Simulation summary

| compound | symmetry | functional | calculated E_g [eV] |
|---|---|---|---|
| Cu₃SbTe₄ | Pmn2₁ | r2SCAN | 0.00 |